Calculated properties

| Crystal | Space group | System | Theory | Remark | Result |
|---|---|---|---|---|---|
| hydrogen interstitial (H_i) in amorphous SnO2 | - | charge +1, as a hydroxyl whose O is bonded to Sn at 2.01 Å, Sn at 2.22 Å, with the next O 1.75 Å from H | r2SCAN | a learned potential made the glass; this method's wavenumbers just missed their lab check | O-H stretching vibration wavenumber without anharmonic correction 3220 cm-1; r(O–H) 0.990 angstrom; Bader net charge on hydrogen 0.63 e |
| pristine TiN (100) facet | - | Cl atom (bonded to Ti of the surface) of the adsorbed product of the step WCl5 → WCl4* + Cl*, coverage 0.86 per nm² | r2SCAN+rVV10 | may be in another magnetic state; the product may have lower forms | chlorine–titanium bond distance to the surface 2.32 angstrom; height relative to the topmost heavy atom of the surface before adsorption 2.4 angstrom |
| β-Si3N4(0001) with 6.0 NH2 and 6.0 NH per nm² | - | band of the N-H stretch of hydrogen-bonded NH2 bonded to Si (the higher in wavenumber of 2 such; one mode per cell) at the reacting site after the step N-Hf(NH2)(NMe2)2* + NH3 → N-Hf(NH2)2(NMe2)* + HNMe2 (earlier: Hf(NMe2)4 binds at N-H and loses NMe2 as HNMe2, then NH3 replaces the grafted group's NMe2 with NH2, releasing HNMe2), 1.5 nm² cell | r2SCAN+rVV10 | the product may have lower forms | bond length averaged over the stretching bonds 1.012 angstrom; axial component of the bond's Cartesian interatomic force constant 41.3 eV/Å²; H···N hydrogen bond distance 2.14 angstrom |
| YAG (Y3Al5O12) | Ia-3d | C at the O position, in the growth that favours it most, with chemical potentials relative to the elements of 0 eV for C and -5.36 eV for O | r2SCAN with HSE06 band edges | an unsure finite-size correction; not checked against measurements | formation energy (charge +6, Fermi level at VBM) -9.36 eV; formation energy (charge +5, Fermi level at VBM) -7.57 eV |
| 3C-SiC | F-43m | W at the Si position, neutral, 2 unpaired electrons | r2SCAN + T-matrix and Boltzmann transport | this method missed its lab check; leaves out scattering by the defect's spin or reorientation | 300 K lattice thermal conductivity at a defect density of 1E17 cm-3 501 W/mK; lattice thermal conductivity at 300 K for a defect concentration of 1 × 10¹⁸ cm⁻³ 476 W/mK; lattice thermal conductivity at 300 K for a defect concentration of 1 × 10¹⁹ cm⁻³ 378 W/mK; kph (300 K, defect conc. 1e20 cm⁻³) 179 W/mK |
| HCOOH(ads) → HCOO(ads) + H(ads) on Ru(10-15) with 2.2 nm⁻² of preadsorbed trimethylenemethane | - | 1.35 nm² cell, tmm: trimethylenemethane | harmonic transition-state theory on RPBE//rev-vdW-DF2 | the layer rearranges into a lower form than its reference; an adsorbed state may be short-lived; the layer has a lower arrangement that the search missed; the barrier may be too high, as the path starts above the reactants' lowest state; counts from the reactant's rearranged layer; the top may be too high, as its layer is in a higher form than the reactant's; the search may have missed a lower arrangement of the layer | log10 kf(200 °C) in s⁻¹ 10.8; log10 kf(300 °C) in s⁻¹ 11.4; log10 kf(400 °C) in s⁻¹ 11.7 |
| non-crystalline In–Ga–Zn oxide with [In]:[Ga]:[Zn] = 3:1:2 | - | In atom (bonded to 6 O; 3.84 Å from the defect) at an O vacancy (charge 0; the missing O was bonded to 1 In and 2 Zn; nearest metals Zn at 1.7 Å, Zn at 1.8 Å, In at 1.8 Å, In at 3.2 Å and Ga at 3.5 Å) | r2SCAN | not checked against measurements; a learned potential made the glass; with the core hole its sign may differ | initial-state ΔBE(In 1s) vs. the In mean in the defect-free film -0.21 eV; defect-induced initial-state shift in the In 1s binding energy of the same atom 0.02 eV |
| antipolar Pbca Hf0.5Zr0.5O2 (201) slab in vacuum (8 cation layers) | - | indexed on a 10.0 × 5.2 × 5.1 Å cell, Hf and Zr in alternate planes, with 3 H2O taken up on each face per 75 Å² cell | r2SCAN+rVV10 | not checked against measurements; sensitive to the arrangement of H; the k-mesh can miss a band edge | χ (from bulk CBM, face with higher E_vac) 2.82 eV; Eea relative to the bulk conduction-band edge (face with the lower vacuum energy) 2.47 eV |
| sublimation 1/2 Mg2(hmds)2(C7H12N3)2(s) → MgC13H30N4Si2(g) (C7H12N3 has SMILES C1CN=C2[N-]CCCN2C1) | - | molecular crystal, space group Pbca, 4 formula units per primitive cell, an ordered model of a disordered crystal | PBE0-D4//rev-vdW-DF2 | the same calculation in rev-vdW-DF2 missed its lab check on differences between like compounds | static-lattice sublimation energy 188.7 kJ/mol; Δ_subH at 298 K (approximated by static Δ_subE − 2RT) 183.8 kJ/mol |
| bixbyite In2O3 | Ia-3 | Ru at the In position, charge +1, spin 1, on the In site with 6 O at a mean 2.18 Å, about Ci symmetry, nucleus: In with 6 O at 2.12 to 2.22 Å, 3.83 Å from the atom with the most spin, mean of 2 alike | HSE06 | the isotropic part lacks core polarization | indium-115 isotropic HFC constant 3.86 MHz; ¹¹⁵In anisotropic HF coupling A_aniso (A∥ = A_iso + 2A_aniso) 0.41 MHz |
| reaction Si3H8* → SiH3SiH2* + SiH3* on Si-terminated PtSi(011) (axes b < a < c) precovered with 6.3 Cl per nm² | - | 1.58 nm² cell | r2SCAN+rVV10//rev-vdW-DF2 | the same calculation in rev-vdW-DF2 missed its lab check on clean surfaces' barriers; the surface itself rearranges | reverse activation energy relative to the separately adsorbed products 2.11 eV |
| non-crystalline In–Ga–Zn oxide with [In]:[Ga]:[Zn] = 3:1:1 | - | In atom (with a share of the trapped electrons; neighbours O at 2.15, 2.17 and 2.26 Å; nearest metal Zn at 2.52 Å; 2.68 Å from the defect) at interstitial H (charge -1; as a hydroxyl; nearest metals In at 2.4 Å, In at 2.7 Å, In at 2.7 Å, In at 3.0 Å and Ga at 3.2 Å) | LAK on r2SCAN geometries | such values missed their lab check, which had only other elements; a learned potential made the glass; the structure isn't a minimum in HSE06; it may ionize in a larger cell; metals trap two of the electrons, and in HSE06 such forms are almost never as stable as charge +1 | ¹¹⁵In quadrupolar coupling constant C_Q -311 MHz; EFG asymmetry parameter η 0.81 |
| O interstitial near the amorphous HfO2/amorphous SiO2 interface | - | 5.3 Å into the amorphous HfO2 from interface 1, bonded to 2 O at charge +2, bonded to 3 Hf at charge -2, Fermi level at the VBM of amorphous HfO2, against O2 molecules | r2SCAN | one site in one model; the defect moves or rebonds away from this site; not converged with the cell's size; not checked against measurements | formation energy for a defect charge of 0 0.89 eV |
| zirconium at the coincidence boundary joining the (110) planes of molybdenum and body-centred cubic tantalum | - | one solute atom per 0.63 nm², matched at 9:8 surface cells, rotated by 19.5°, Ta strained by 1.1% and 1.1% | r2SCAN | not checked against measurements; an idealized interface, with no sites tried inside the Ta; an atom of the conductor has entered the other material | solute free-surface segregation energy, Mo fracture surface vs bulk Mo substitutional site (negative if favourable) -1.01 eV |
| neutral complex [Bi(C2H5O7P2)(H2O)4] in water | - | roughly pentagonal bipyramidal, singlet, ligand bound by 1 alcohol O and 2 phosphoryl O, protonated at phosphoryl O ×2; ligand, in any protonation state: 1-hydroxyethane-1,1-diphosphonate | B3LYP-D4/C-PCM with 12 explicit outer waters | - | average bond distance between Bi and the ligand's alcohol O 2.265 angstrom; mean bismuth–phosphoryl oxygen bond length 2.385 angstrom; average Bi–OH₂ bond length 2.606 angstrom; number of hydrogen bonds donated to outer-sphere water molecules 8; hydrogen-bond number NHB (donor: outer waters, acceptor: solute) 9 |
| the gas-phase ligand exchange NbI5 + TiCl4 → NbClI4 + TiCl3I | - | - | r2SCAN-D4//ωB97X-D3(BJ) | not checked against measurements | H(TS) − ΣH(isolated starting reactants) at 298 K for step 2 of 2 on the singlet path 11.0 kJ/mol |
| Si-Si bond cleavage in SiF3-SiH2SiH3 (a cluster model of silicon) by F⁻ in aqueous solution | - | 3 further explicit waters, etchant at 1 mol/L, associative path | LC-ωPBE-D3(BJ)/SMD//B3LYP-D4 | this method missed its lab check; the change with temperature is unreliable | log10 of the Eyring rate constant per bond (s⁻¹) at 80 °C and 1 M etchant -0.4 |
| a single Ta adatom on Ir(110) | - | - | RPBE | the same calculation in r2SCAN+rVV10 missed its lab check on metal adatoms | Ead, free-atom reference (negative for exothermic adsorption) -8.325 eV |
| reaction MoCp(CO)2(NO)* → MoCp(CO)(NO)* + CO* on Mo(321) precovered with 10.8 H per nm² | - | 1.67 nm² cell | harmonic transition-state theory on r2SCAN+rVV10//rev-vdW-DF2 | the same calculation in rev-vdW-DF2 missed its lab check on clean surfaces' barriers; an adsorbed state may be short-lived; may be too fast, as any rise to the separated fragments isn't counted | log10 kf(200 °C) in s⁻¹ 9.6; log10 kf(300 °C) in s⁻¹ 10.2; log10 kf(400 °C) in s⁻¹ 10.7 |
| single layer of NbOI2-type NbOI2 | - | at -2% strain along the halogen-bridged axis with the other axis held, in a form with no polar shift, on the polar form's lattice | r2SCAN+rVV10 | not checked against measurements | E_rel (reference: polar structure) 22.11 meV per 8-atom cell |
| gas-phase protolysis Ti(N(CH3)2)3Cp + HI → Ti(N(CH3)2)2CpI + HN(CH3)2 | - | - | PBE0-D3(BJ)//ωB97X-D3(BJ) | the same calculation in ωB97M-V missed its lab check on activation energies | H(TS) − ΣH(isolated starting reactants) at 298 K for step 2 of 2 on the singlet path -99.5 kJ/mol |
| Si(100)-(2×1) with each dimer carrying OH on one atom and H on the other, OH always on the same side of the row | - | reaction O-H* + Sn(NMe2)4 → O-Sn(NMe2)3* + HNMe2 (first ligand exchange), 1.18 nm² cell | RPBE//r2SCAN+rVV10 | r2SCAN+rVV10 missed its lab check on barriers; a lower path may exist | energy barrier measured from the adsorbed state 0.23 eV; ETS relative to separated reactants 0.47 eV; ΔE‡_rev (adsorbed products) 0.38 eV; max(Ej − Ei) over all states i and later states j of the reaction path, including the desorbed state 0.47 eV |
| shorted metal-ferroelectric-metal structure of Pca2_1 Hf0.5Zr0.5O2(001) with Mo-terminated MoN(0001) as top and bottom electrodes | - | 8 cation planes thick, ordered alloy, NiAs-type MoN strained to fit the film, abrupt single-domain model, polarization counted from cubic fluorite | PBEsol in Quantum ESPRESSO on r2SCAN+rVV10 geometries | not checked against measurements; the electrode is strained by up to 8.1% | Ez in the film (+z along the out-of-plane polarization) 5.2 MV/cm |
| As2Se3 | C2/m | Au on As's site, on the 4i site with 3 Se neighbours at a mean 2.47 Å | DD-RSH-CAM | a lower state may be missing; spin-orbit coupling matters here, and is left out; less sure for a partly filled d or f shell; this method missed its lab check | (0/-2) CTL above the VBM 0.27 eV; (0/-2) CTL below the CBM 0.66 eV |
| gas-phase DEA reaction WF4(NH2) + e⁻ → WF3(NH2) + F⁻ | - | - | CCSD(T)//ωB97X-D3(BJ) | not checked against measurements | thermochemical threshold at 0 K 1.84 eV |
| B1 ZnO with 4 substitutional Be on the Zn sublattice per 16-formula-unit supercell | - | one quasi-random cell, stress-free, space group P1, pseudocubic axes a ≤ b ≤ c | PBEsol | the same calculation in PBEsol on the r2SCAN+rVV10 structure missed its lab check; the rock-salt cell is probably only metastable; the rock-salt cell is far from its ideal form; functionals give different forms of the rock-salt cell | ε∞,aa 4.57; high-frequency dielectric constant along b 4.53; high-frequency dielectric constant along c 4.52 |
| gaseous BH2(CF3) | - | name: (trifluoromethyl)borane | binary-encounter-Bethe (BEB) theory on G0W0 levels//ωB97X-D3(BJ) | not checked against measurements | Maxwellian electron-impact ionization rate coefficient at Te = 2 eV 2.5e-17 m³/s; Maxwellian electron-impact ionization rate coefficient at Te = 3 eV 3.9e-16 m³/s; Maxwellian electron-impact ionization rate coefficient at Te = 5 eV 4.3e-15 m³/s; Maxwellian electron-impact ionization rate coefficient at Te = 10 eV 3.3e-14 m³/s |
| glassy MgSiO3 | - | reaction Si-O + H2 → Si-H + H-O of one molecule with one Si-O bond, at one 1.73 Å bond picked as typical, with the attacked Si bonded to 4 O, and the leaving O to 2 Si and 1 Mg at angles of 94° and 158° to the bond | rev-vdW-DF2 on r2SCAN+rVV10 geometries | the same calculation in r2SCAN+rVV10 missed its lab check on reaction energies; a learned potential made the glass; other bonds change too; the search is unsure in glasses with a metal | E(product) − E(empty glass) − E(free molecule) 1.92 eV |
| Ge–Ge oxidation by H2SO5(aq) in the Ge(GeH3)(OH)2-GeH3 cluster model of Ge | - | 3 further explicit waters, etchant at 1 mol/L, its parts already together, multistep oxidation | LC-ωPBE-D3(BJ)/SMD//B3LYP-D4 | this method missed its lab check | Gibbs free energy of the reactant complex relative to the separated reactants at 25 °C -1.6 kJ/mol; G_rel of the intermediate (adduct, 25 °C, separated reactants as reference) 23.0 kJ/mol; Gibbs energy of the second transition state relative to the separated reactants (2 Ge-O bonds form, Ge-Ge breaks, O-O breaks and 2 H transfers, 25 °C) 123.9 kJ/mol; Gibbs free energy change from the separated reactants to the product complex at 25 °C -396.5 kJ/mol |
| w-ZnO with 2.08% Zr and 2.08% compensating vacancies on the cation sublattice | - | stress-free, one quasi-random Zn46ZrO48 cell | PBEsol | not checked against measurements | cell parameter a 3.248 angstrom; c-axis lattice constant 5.154 angstrom |
| oxygen vacancy with incorporated sulfur near the interface between amorphous SiO2 and the amorphous InGaZnO4 beneath it | - | 0.3 Å into the amorphous SiO2 from interface 1 | HSE06 | one site in one model; a nearby site is lower; a lower state of another sort isn't counted; includes a wider rearrangement of the stack; its depth differs with its charge; not checked against measurements | passivation reaction energy (negative if exothermic) exchanging atoms with orthorhombic S8, Fermi level at mid-gap of amorphous InGaZnO4 0.81 eV; ΔE for passivation by H2S with H2 released, negative if exothermic, EF at mid-gap of a-InGaZnO4 1.24 eV |
| Zn4SeS3 | P-43m | P at the Se position, an ordered alloy, with the pure elements as reservoirs | r2SCAN with HSE06 band edges | not checked against measurements | defect formation enthalpy with the Fermi energy at midgap 1.61 eV; most stable charge state with the Fermi level at midgap -1 e |